Simulation summary

acid hydrolysis of the Hf–O bond in the HfO₂ cluster model Hf(OH)F₂-OHf(OH)₃ by aqueous H₃O⁺ (hydrolysis reaction, 3 additional explicit waters, etchant concentration 1 mol/L) was studied in PBE0-D3(BJ)/SMD//B3LYP-D4 (remark: this method missed its lab check; the metal has fewer neighbors than in many solids, so may react far more easily than its film; the metal may hold too few waters; ωB97M-V's barriers on metals are below measured ones; forms with a further bridge, which can be much lower, were left out), where its Gibbs free energy barrier at 25 °C (largest rise from the reactants or any preceding minimum) equals 62.8 kJ/mol and its log10(k_Eyring/s⁻¹) per bond at 25 °C with 1 mol/L etchant equals 1.8.
the reaction of the TiO₂ model cluster Ti(OH)₃-OTi(OH)₃ with HF₂⁻ and NH₄⁺ in water that breaks the Ti–O bond (1 M preassembled etchant plus 3 more explicit water molecules, initial binding of the incoming ligand at the metal, not the lowest channel identified) was studied in PBE0-D3(BJ)/SMD//B3LYP-D4 (remark: this method missed its lab check; the metal has fewer neighbors than in many solids, so may react far more easily than its film; the metal may hold too few waters; ωB97M-V's barriers on metals are below measured ones; forms with a further bridge, which can be much lower, were left out), where its Gibbs free energy barrier at 25 °C (largest rise from the reactants or any preceding minimum) equals 55.6 kJ/mol.
Within ωB97M-V/SMD//B3LYP-D4, Si–Ge bond scission in aqueous SiH(GeH₃)(OH)-GeH₃, a molecular model of SiGe, by H2O with the aid of NH₃ (3 additional explicit H₂O, etchant at 1 mol L⁻¹, associative reaction path) (remark: this method missed its lab check; ωB97M-V's barriers for Ge and SiGe are far above those from measured etch rates) is found to have a Gibbs free energy barrier at 25 °C (largest rise from the reactants or any preceding minimum) of 49.8 kJ/mol, a log10(k_Eyring/s⁻¹) per bond at 25 °C with 1 mol/L etchant of 4.1 and a dilute-limit log k at 25 °C (k = second-order Eyring rate constant per bond in M⁻¹ s⁻¹) of 4.1.
the Ge–H bond of Ge(SiH₃)₃–H, a SiGe cluster model, cleaved by water with H₃PO₄ assisting, in water (direct reaction in 1 M etchant without forming an adduct, 3 extra explicit solvent waters) was studied in LC-ωPBE-D3(BJ)/SMD//B3LYP-D4 (remark: this method missed its lab check; ωB97M-V's barriers for Ge and SiGe are far above those from measured etch rates), where its Gibbs free energy barrier at 25 °C (largest rise from the reactants or any preceding minimum) equals 152.6 kJ/mol and its log10(k_Eyring/s⁻¹) per bond at 25 °C with 1 mol/L etchant equals -13.9.
the aqueous cleavage of the Si-C bond of SiH-CH2 at a corner of the cage Si4(CH2)6, whose other corners bear H (a cluster model of SiC) by OH⁻ (3 further explicit waters, etchant at 1 mol/L, an alternative to the lowest path found, direct path with no adduct) was studied in ωB97M-V/C-PCM//B3LYP-D4 (remark: this method missed its lab check), where its Gibbs free energy barrier at 25 °C (largest rise from the reactants or any preceding minimum) equals 135.8 kJ/mol.
the aqueous oxidation of the Ge-Si bond of GeH2F-SiH3 (a cluster model of SiGe) by H2O2 (3 further explicit waters, etchant at 1 mol/L, multistep oxidation) was studied in ωB97M-V/SMD//B3LYP-D4 (remark: this method missed its lab check; ωB97M-V's barriers for Ge and SiGe are far above those from measured etch rates), where its Gibbs free energy barrier at 25 °C (largest rise from the reactants or any preceding minimum) equals 108.6 kJ/mol, its log10(k_Eyring/s⁻¹) per bond at 25 °C with 1 mol/L etchant equals -6.2 and its dilute-limit log k at 25 °C (k = second-order Eyring rate constant per bond in M⁻¹ s⁻¹) equals -6.2.
Within PBE0-D3(BJ)/SMD//B3LYP-D4, the aqueous oxidation of the Si-Si bond of Si(OH)3-Si(SiH3)3 (a cluster model of silicon) by H2O2 (3 further explicit waters, etchant at 1 mol/L, multistep oxidation) (remark: this method missed its lab check) is found to have a Gibbs free energy barrier at 25 °C (largest rise from the reactants or any preceding minimum) of 80.4 kJ/mol and a log10(k_Eyring/s⁻¹) per bond at 25 °C with 1 mol/L etchant of -1.3.
Al–N bond cleavage in Al(OH)₂(H₂O)-NHAl(OH)₂(H₂O) (a cluster model of AlN) by H₃PO₄ in aqueous solution (1 M etchant, 3 more waters treated explicitly, bond from the metal to the incoming group forms first) was studied in ωB97M-V/C-PCM//B3LYP-D4 (remark: this method missed its lab check; the metal has fewer neighbors than in many solids, so may react far more easily than its film; the metal may hold too few waters; ωB97M-V's barriers on metals are below measured ones; forms with a further bridge, which can be much lower, were left out), where its Gibbs free energy barrier at 25 °C (largest rise from the reactants or any preceding minimum) equals 60.0 kJ/mol and its log10(k_Eyring/s⁻¹) per bond at 25 °C with 1 mol/L etchant equals 2.3.
the Si–N scission of a water-solvated silicon nitride cluster (Si(OH)₃-NHSi(NH₂)₃) by HF in combination with the H₃O⁺ cation (extra explicit H2O: 3, etchant: 1 mol/L, preassociated, mechanism: associative, path: alternative to lowest found) was studied in PBE0-D3(BJ)/SMD//B3LYP-D4 (remark: this method missed its lab check; ωB97M-V's Si-N barriers are far below those from measured etch rates), where its Gibbs free energy barrier at 25 °C (largest rise from the reactants or any preceding minimum) equals 59.1 kJ/mol.
Within PBE0-D3(BJ)/SMD//B3LYP-D4, the aqueous cleavage of the Si-Si bond of SiH2(NH2)-SiH3 (a cluster model of silicon-rich nitride) by F⁻ (3 additional explicit water molecules, 1 M etchant, associative pathway, not the lowest path found) (remark: this method missed its lab check; rough, as a constrained structure stands in for a saddle) is found to have a Gibbs free energy barrier at 25 °C (largest rise from the reactants or any preceding minimum) of 74.4 kJ/mol.
Within LC-ωPBE-D3(BJ)/SMD//B3LYP-D4, Si–Ge bond cleavage in SiH(GeH₃)(OH)-GeH₃ (a cluster model of SiGe) by HF together with H₃O⁺ in aqueous solution (extra explicit H2O: 3, etchant: 1 mol/L, preassociated, mechanism: associative, path: alternative to lowest found) (remark: this method missed its lab check; ωB97M-V's barriers for Ge and SiGe are far above those from measured etch rates) is found to have a Gibbs free energy barrier at 25 °C (largest rise from the reactants or any preceding minimum) of 109.6 kJ/mol.
Within ωB97M-V/SMD//B3LYP-D4, the aqueous-phase hydrolysis of the Si-N linkage by water in the SiF₃-NHSi(CH₃)₃ cluster representing SiCN (3 additional explicit water molecules, pure water, associative mechanism) (remark: this method missed its lab check; rough, as its top isn't a saddle; ωB97M-V's Si-N barriers are far below those from measured etch rates) is found to have a Gibbs free energy barrier at 25 °C (largest rise from the reactants or any preceding minimum) of 27.8 kJ/mol and a common logarithm of the transition-state theory (TST) rate per bond per second in pure water at 25 °C of 7.9.
Within LC-ωPBE-D3(BJ)/SMD//B3LYP-D4, the H₃PO₄-assisted Si(NH₂)F₂-N(SiH₃)₂ + H2O reaction (aqueous Si–N cleavage, silicon nitride cluster model) (3 additional explicit water molecules, 1 M etchant, associative pathway, not the lowest path found) (remark: this method missed its lab check; ωB97M-V's Si-N barriers are far below those from measured etch rates) is found to have a Gibbs free energy barrier at 25 °C (largest rise from the reactants or any preceding minimum) of 53.1 kJ/mol.
the aqueous cleavage of the Si-H bond of Si-H at a corner of a ten-atom cage cut from silicon and capped with H, as on a (111) face (a cluster model of silicon) by water (helped by H3PO4) (3 additional explicit H₂O, etchant at 1 mol L⁻¹, associative reaction path) was studied in ωB97M-V/SMD//B3LYP-D4 (remark: this method missed its lab check), where its Gibbs free energy barrier at 25 °C (largest rise from the reactants or any preceding minimum) equals 161.7 kJ/mol, its log10(k_Eyring/s⁻¹) per bond at 25 °C with 1 mol/L etchant equals -15.5 and its dilute-limit log k at 25 °C (k = second-order Eyring rate constant per bond in M⁻¹ s⁻¹) equals -15.5.
Within PBE0-D3(BJ)/SMD//B3LYP-D4, aqueous F⁻-assisted H₂O₂ oxidation of the Ge-H bond of Ge(SiH₃)₃-H, a cluster model for SiGe (3 additional explicit water molecules, 1 M preassociated etchant, single-step oxidation) (remark: this method missed its lab check; B3LYP-D4 and ωB97M-V disagree, so the saddle may be misplaced; ωB97M-V's barriers for Ge and SiGe are far above those from measured etch rates) is found to have a Gibbs free energy barrier at 25 °C (largest rise from the reactants or any preceding minimum) of 125.4 kJ/mol and a log10 of the Eyring rate constant per bond (s⁻¹) at 25 °C and 1 M preassociated etchant of -9.2.
Within r2SCAN-D4/SMD//B3LYP-D4, the aqueous cleavage of the Ga-O bond of [Ga(OH)3-OSi(OH)3]⁻ (a cluster model of a silicate of Ga) by H2O2 (keeping its O-O bond) (3 additional explicit water molecules, 1 M etchant, alternative to the lowest pathway found, incoming group binds to the metal first) (remark: this method missed its lab check; the metal has fewer neighbors than in many solids, so may react far more easily than its film; the metal may hold too few waters; ωB97M-V's barriers on metals are below measured ones; forms with a further bridge, which can be much lower, were left out) is found to have a Gibbs free energy barrier at 25 °C (largest rise from the reactants or any preceding minimum) of 58.7 kJ/mol.